Simulation summary

We ran r2SCAN + SOC on holes in the valence band of rhombohedral BiInSe2 [No. 160] (remark: The undoped crystal's own electrons and holes change the coefficient by 10 μV/K or more up to 10¹⁸ per cm³ at 300 K, up to 10¹⁹ at 600 K and up to 10²⁰ at 900 K, and the second set's often at heavier doping and lower temperature too. Those values hang on the gap, and on giving electrons and holes the same relaxation time. r2SCAN usually makes a gap too narrow. HSE06 gives these bands a gap of 0.20 eV) and found that its max. power factor/τ (T = 300 K) is 22 ×10¹⁰ W/(m K² s), its max. power factor/τ (T = 600 K) is 67 ×10¹⁰ W/(m K² s) and its max. power factor/τ (T = 900 K) is 110 ×10¹⁰ W/(m K² s).